| Formula | Space group | System | observed | Theory | Remark | Electron effective mass [m₀] |
|---|---|---|---|---|---|---|
| C8H6S2 | P21/c, #14 | -0.75% [001] uniaxial strain | - | SCC-DFTB+LJ (tight binding) | - | 7.59 |
| C27H22N2O | P-1, #2 | - | - | LDA | - | 2.58 |
| SiC | P3m1 | -2% biaxial strain in the (11-20) plane | unstrained SiC (phase not stated): electron mass = 0.6 m_e (mean value) | HSE06 | - | 0.35 |
| BaPbSn2O6 | Pmm2 | -4.5% biaxial strain in the (010) plane | - | TPSS | - | 0.28 |
| ZnHgSn2S4 | Cm, #8 | - | - | r2SCAN | - | 0.20 |
| rock-salt ZnO | - | -1% [111] uniaxial strain | unstrained ZnO (phase not stated): electron mass = 0.24 m_e (single crystal, bare mass, above LO phonon frequency, Faraday effect) | PBEsol+D3(BJ) | - | 0.20 |
| C10H10O4S2 | P-1, #2 | - | - | r2SCAN+D3(BJ) | - | 1.66 |
| C6H18N8O6Se2 | P-1, #2 | - | - | rVV10 | - | 2.16 |
| AuRbH2S2 | Pm, #6 | - | - | r2SCAN | - | 0.26 |
| SrBaO4 | C2/m, #12 | external pressure of 12 GPa | - | r2SCAN | - | 0.55 |
| Rb2SI4 | I4/mmm, #139 | in the unit cell of Rb2SBr4 | - | PBEsol | - | 0.28 |
| PbI2 | - | atomically thin sheet, ε_biax = -1% in plane | - | rSCAN | - | 0.28 |
| alpha-cristobalite SiO2 | P41212 | - | SiO2 (amorphous): electron mass = 0.5 m_e (film, tunnelling effective mass, thermally grown thin oxide, Fowler-Nordheim tunnelling) | MS2 | - | 0.52 |
| CdCaC2O6 | R-3, #148 | - | - | MS1 | - | 0.86 |
| C4H7I2NS2 | Cc | - | - | HSE06+D3(BJ) | doubtful | 8.92 |
| HfAc2N2S2 | I4/mmm, #139 | +3% [001] uniaxial strain | - | PBEsol | - | 0.41 |
| TcNa2RbO4 | I-4, #82 | - | - | rMS-RPBEl | - | 2.91 |
| TiZrO4 | I41md, #109 | external pressure of 12 GPa | - | revTPSS | - | 1.11 |
| BaTiO3 | Amm2 | +4.5% shear strain between [010] and [100] | unstrained BaTiO3 (phase not stated): electron mass = 10 m_e (smallest effective mass, slightly oxygen-deficient) | revTPSS | doubtful | 0.58 |
| Y3Al3In2N8 | P2/m | on the lattice of Y3Sc3In2N8 | - | PBEsol | - | 0.19 |
| Zn3MgSTe3 | Amm2, #38 | +1% [100] uniaxial strain | - | BLYP | doubtful: the differences between the cells may be largely numerical noise or rounding | 0.11 |
| Ge2ZrF8 | C2/m | +1% uniaxial strain along [010] | - | r2SCAN+rVV10 | doubtful: differences from other cells or methods may come from unequal k-meshes, smearings or other settings | 1.82 |
| C12H12S4 | P21/c, #14 | - | - | rVV10 | doubtful: the cell isn't fully relaxed | 2.79 |
| ZnPb5Se6 | C2/m, #12 | uniaxial strain ∥ [001]: +3%, transverse dimensions constant | - | vdW-DF2 | doubtful | 0.20 |
| RuLaNaH6 | F-43m, #216 | - | - | WC | - | 0.70 |
| Ba3Ga2O6 | I4/mmm | - | - | HSE06 | - | 0.39 |
| GeH3Cl | Cmc21 | on the lattice of SiH3Cl | - | r2SCAN+rVV10 | - | 0.58 |
| LaFCl2 | R3m, #160 | external pressure of 4 GPa | - | rev-vdW-DF2 | doubtful: two programs disagree under rev-vdW-DF2 | 1.11 |
| Ti4Co3IrBi4 | P-43m | - | - | LDA+U | - | 1.13 |
| InGeS3 | C2/m | - | - | rev-vdW-DF2 | - | 0.30 |
| ZnMn2GeO6 | R3 | - | - | r2SCAN | - | 1.38 |
| Ba4SbTe2I | I4/mmm | - | - | r2SCAN | doubtful | 0.36 |